First-principles data

According to r2SCAN meta-GGA, a periodically ordered alloy containing 1 Y_Ga per 8 Ga lattice sites in GaAs [F-43m] (cell formula Ga$_7$YAs$_8$, SG F-43m, charge 0, tensile axis [111], other σ$_{ij}$ = 0) has a volumetric strain at a tensile strain of 13.8% of 7.9 % and a volumetric strain at a tensile strain of 15% of 8.9 %.
At the r2SCAN meta-GGA level, RuAl [Pm-3m] (strained along the (100) plane normal, no lateral cell relaxation) (remark: run without spin, though a magnetic state lies lower at the highest stress; past the first instability in r2SCAN) shows a volumetric strain at a tensile strain of 18% of 18.0 %, a volumetric strain at a tensile strain of 21% of 21.0 %, a volumetric strain at a tensile strain of 24% of 24.0 %, a volumetric strain at a tensile strain of 27% of 27.0 % and a volumetric strain at a tensile strain of 30% of 30.0 %.
At the r2SCAN meta-GGA level, Ta [Im-3m] (strained along the (100) plane normal, no lateral cell relaxation) shows a volumetric strain at a tensile strain of 1.2% of 1.2 %, a volumetric strain at a tensile strain of 3% of 3.0 %, a volumetric strain at a tensile strain of 6% of 6.0 %, a volumetric strain at a tensile strain of 9% of 9.0 %, a volumetric strain at a tensile strain of 12% of 12.0 % and a volumetric strain at a tensile strain of 15% of 15.0 %.
According to r2SCAN meta-GGA, a periodically ordered alloy containing 1 Te_Si per 16 Si lattice sites in Si [Fd-3m] (neutral Si$_{15}$Te supercell, space group F-43m, (111)[11-2] shear, all other stress components relaxed) has a volumetric strain at a shear strain of 1.4% of 0.0 %, a volumetric strain at a shear strain of 3.5% of 0.0 %, a volumetric strain at a shear strain of 7% of -0.2 %, a volumetric strain at a shear strain of 8.8% of -0.3 %, a volumetric strain at a shear strain of 10.5% of -0.4 % and a volumetric strain at a shear strain of 14% of -0.7 %.